First-principles data

1. orthorhombic Ca1 Hf2 O6 Pb1 (Amm2, no. 38): hybrid DFT (HSE06) calculated bandgap 4.41 eV
2. trigonal Ga4 S1 Se1 Te2 (P3m1, no. 156), uniaxial strain ∥ [11-20]: -0.8%: PBE+D3(BJ) mean strain normal to the load axis 0.203 %